Computed values

When a F interstitial (F_i) in bixbyite In2O3 (Ia-3, cubic) (charge 0, spin 1/2, about C1 symmetry, nucleus: In with 5 O at 2.11 to 2.21 Å and 1 F at 2.12 Å, 3.16 Å from the atom with the most spin) is calculated with DD-PBE0 on HSE06 geometries (remark: the isotropic part lacks core polarization), the ¹¹⁵In isotropic hyperfine constant is -11.7 MHz and the ¹¹⁵In dipolar hyperfine coupling T (A∥ = A_iso + 2T) is -0.25 MHz.
We ran DD-PBE0 on HSE06 geometries on the Hf–vacancy complex (HfIn–VIn) in monoclinic GaInO4Zn (P2/m, monoclinic) (Ga and Zn ordered in rows, charge -1, spin 1/2, on the In site with 6 O at a mean 2.19 Å and the In site with 6 O at a mean 2.19 Å, about C1 symmetry, nucleus: In with 6 O at 2.09 to 2.27 Å, 2.23 Å from the atom with the most spin) (remark: the isotropic part lacks core polarization) and found that its ¹¹⁵In isotropic hyperfine constant is -73.7 MHz and its ¹¹⁵In dipolar hyperfine coupling T (A∥ = A_iso + 2T) is -2.11 MHz.